Relaxed structures from a DFT study of these cases:
- cleavage on the (001) plane of TiO2 (P42/mnm); rutile-type structure
- the (001) surface of TiO2 (P42/mnm); rutile-type structure

They can include metastable forms, forms that only their symmetry keeps from distorting, and reference structures, such as a clean host or a free molecule. Many lattices were held, and may come from another functional. Learned potentials proposed many of the starting structures, and made any amorphous part.

A slab (24 O and 12 Ti atoms), relaxed in r2SCAN with the first 12 atoms held:
36
Lattice="4.5968 0 0 0 4.5968 0 0 0 28.7" pbc="T T F"
Ti 0 0 12.156
O 1.401 1.401 12.156
O 3.196 3.196 12.156
O 3.699 0.898 13.632
Ti 2.298 2.298 13.632
O 0.898 3.699 13.632
Ti 0 0 15.108
O 1.401 1.401 15.108
O 3.196 3.196 15.108
O 3.699 0.898 16.585
Ti 2.298 2.298 16.585
O 0.898 3.699 16.585
O 1.322 1.323 6.172
O 3.287 3.288 6.166
Ti 0.011 0.011 6.493
Ti 2.314 2.314 7.388
O 3.684 0.921 7.708
O 0.921 3.685 7.709
O 1.39 1.39 9.164
O 3.205 3.205 9.156
Ti 0.017 0.019 9.32
Ti 2.31 2.311 10.559
O 3.697 0.899 10.66
O 0.898 3.698 10.66
O 1.399 1.4 18.081
O 3.196 3.198 18.081
Ti 0.001 4.595 18.181
Ti 2.31 2.285 19.42
O 3.687 0.908 19.566
O 0.907 3.689 19.594
O 1.395 1.367 21.033
O 3.229 3.201 21.033
Ti 0.038 4.557 21.355
Ti 2.33 2.266 22.248
O 3.632 0.963 22.571
O 1 3.595 22.578

A slab (48 O and 24 Ti atoms), relaxed in r2SCAN with the first 24 atoms held:
72
Lattice="4.5968 0 0 0 9.1937 0 0 0 28.7" pbc="T T F"
Ti 0 0 12.156
O 1.401 1.401 12.156
O 3.196 3.196 12.156
Ti 0 4.597 12.156
O 1.401 5.997 12.156
O 3.196 7.793 12.156
O 3.699 0.898 13.632
Ti 2.298 2.298 13.632
O 0.898 3.699 13.632
O 3.699 5.495 13.632
Ti 2.298 6.895 13.632
O 0.898 8.296 13.632
Ti 0 0 15.108
O 1.401 1.401 15.108
O 3.196 3.196 15.108
Ti 0 4.597 15.108
O 1.401 5.997 15.108
O 3.196 7.793 15.108
O 3.699 0.898 16.585
Ti 2.298 2.298 16.585
O 0.898 3.699 16.585
O 3.699 5.495 16.585
Ti 2.298 6.895 16.585
O 0.898 8.296 16.585
O 1.316 1.316 6.167
O 3.281 3.28 6.167
O 1.316 5.913 6.167
O 3.281 7.877 6.167
Ti 0 0 6.493
Ti 0 4.597 6.493
Ti 2.298 2.298 7.386
Ti 2.298 6.895 7.386
O 3.68 0.917 7.708
O 0.917 3.68 7.708
O 3.68 5.514 7.708
O 0.917 8.277 7.708
O 1.39 1.39 9.159
O 3.206 3.206 9.159
O 1.39 5.987 9.159
O 3.206 7.803 9.159
Ti 0 0 9.32
Ti 0 4.597 9.32
Ti 2.298 2.298 10.558
Ti 2.298 6.895 10.558
O 3.698 0.899 10.659
O 0.899 3.698 10.659
O 3.698 5.496 10.659
O 0.899 8.295 10.659
O 1.4 1.4 18.081
O 3.197 3.197 18.081
O 1.4 5.996 18.081
O 3.197 7.794 18.081
Ti 0 0 18.182
Ti 0 4.597 18.182
Ti 2.298 2.298 19.42
Ti 2.298 6.895 19.42
O 3.689 0.908 19.581
O 0.908 3.689 19.581
O 3.689 5.505 19.581
O 0.908 8.286 19.581
O 1.381 1.381 21.032
O 3.215 3.215 21.032
O 1.381 5.978 21.032
O 3.215 7.812 21.032
Ti 0 0 21.354
Ti 0 4.597 21.354
Ti 2.298 2.298 22.247
Ti 2.298 6.895 22.247
O 3.615 0.982 22.573
O 0.982 3.615 22.573
O 3.615 5.579 22.573
O 0.982 8.212 22.573

A slab (48 O and 24 Ti atoms), relaxed in r2SCAN with the first 24 atoms held:
72
Lattice="4.5968 0 0 0 9.1937 0 0 0 31.7" pbc="T T F"
Ti 0 0 13.632
O 1.401 1.401 13.632
O 3.196 3.196 13.632
Ti 0 4.597 13.632
O 1.401 5.997 13.632
O 3.196 7.793 13.632
O 3.699 0.898 15.108
Ti 2.298 2.298 15.108
O 0.898 3.699 15.108
O 3.699 5.495 15.108
Ti 2.298 6.895 15.108
O 0.898 8.296 15.108
Ti 0 0 16.585
O 1.401 1.401 16.585
O 3.196 3.196 16.585
Ti 0 4.597 16.585
O 1.401 5.997 16.585
O 3.196 7.793 16.585
O 3.699 0.898 18.061
Ti 2.298 2.298 18.061
O 0.898 3.699 18.061
O 3.699 5.495 18.061
Ti 2.298 6.895 18.061
O 0.898 8.296 18.061
O 3.669 5.612 6.245
O 0.95 8.179 6.235
Ti 2.311 6.892 6.547
O 1.294 1.367 7.708
O 3.292 3.245 7.717
Ti 4.341 4.725 7.732
O 1.422 5.93 7.747
O 3.19 7.873 7.741
Ti 0.271 9.062 7.709
Ti 2.265 2.332 8.922
O 3.684 0.876 9.163
O 0.912 3.73 9.161
O 3.691 5.539 9.217
O 0.912 8.267 9.211
Ti 2.298 6.898 9.402
Ti 4.556 0.185 10.636
O 1.381 1.414 10.663
O 3.212 3.184 10.662
Ti 4.585 4.447 10.692
O 1.404 6 10.7
O 3.199 7.799 10.704
Ti 2.291 2.292 12.114
O 3.684 0.906 12.155
O 0.916 3.688 12.154
O 3.716 5.473 12.154
Ti 2.262 6.931 12.213
O 0.897 8.303 12.168
O 1.4 1.402 19.541
O 3.197 3.196 19.54
O 1.391 6.009 19.544
O 3.206 7.781 19.544
Ti 0.003 4.768 19.554
Ti 4.595 9.023 19.554
Ti 2.299 2.299 20.848
O 3.686 0.932 21.015
O 0.912 3.665 21.015
O 3.69 5.471 21.052
O 0.908 8.32 21.052
Ti 2.299 6.896 21.284
Ti 4.334 0.123 22.503
O 1.414 1.328 22.489
O 3.183 3.27 22.488
Ti 0.263 4.476 22.502
O 1.303 5.959 22.502
O 3.295 7.832 22.502
Ti 2.298 2.3 23.688
O 3.657 1.011 23.984
O 0.94 3.587 23.984

A slab (48 O and 24 Ti atoms), relaxed in r2SCAN with the first 18 atoms held:
72
Lattice="4.5968 0 0 0 9.1937 0 0 0 30.2" pbc="T T F"
Ti 0 0 13.632
O 1.401 1.401 13.632
O 3.196 3.196 13.632
Ti 0 4.597 13.632
O 1.401 5.997 13.632
O 3.196 7.793 13.632
O 3.699 0.898 15.108
Ti 2.298 2.298 15.108
O 0.898 3.699 15.108
O 3.699 5.495 15.108
Ti 2.298 6.895 15.108
O 0.898 8.296 15.108
Ti 0 0 16.585
O 1.401 1.401 16.585
O 3.196 3.196 16.585
Ti 0 4.597 16.585
O 1.401 5.997 16.585
O 3.196 7.793 16.585
O 3.67 5.609 6.24
O 0.951 8.175 6.228
Ti 2.313 6.889 6.543
O 1.292 1.365 7.701
O 3.291 3.243 7.712
Ti 4.341 4.721 7.728
O 1.423 5.927 7.743
O 3.192 7.871 7.736
Ti 0.272 9.057 7.702
Ti 2.261 2.329 8.916
O 3.683 0.874 9.159
O 0.911 3.727 9.156
O 3.69 5.536 9.213
O 0.912 8.265 9.207
Ti 2.297 6.894 9.401
Ti 4.551 0.182 10.631
O 1.381 1.412 10.659
O 3.211 3.183 10.659
Ti 4.584 4.447 10.691
O 1.404 5.998 10.698
O 3.199 7.798 10.701
Ti 2.29 2.291 12.107
O 3.684 0.906 12.153
O 0.915 3.686 12.152
O 3.717 5.471 12.151
Ti 2.26 6.933 12.215
O 0.897 8.303 12.168
Ti 2.331 2.267 18.001
O 3.701 0.889 18.05
O 0.882 3.72 18.063
O 3.682 5.507 18.065
Ti 2.304 6.901 18.109
O 0.913 8.288 18.063
O 1.398 1.396 19.515
O 3.194 3.195 19.519
Ti 0.006 4.749 19.53
O 1.385 6.009 19.556
O 3.215 7.781 19.555
Ti 0.039 9.013 19.579
Ti 2.299 2.296 20.815
O 3.686 0.928 21.008
O 0.908 3.657 21.004
O 3.686 5.466 21.058
O 0.913 8.319 21.056
Ti 2.328 6.868 21.301
Ti 4.328 0.133 22.509
O 1.408 1.322 22.478
O 3.177 3.265 22.473
Ti 0.257 4.468 22.49
O 1.305 5.951 22.505
O 3.303 7.829 22.513
Ti 2.288 2.301 23.672
O 3.649 1.016 23.985
O 0.93 3.582 23.975
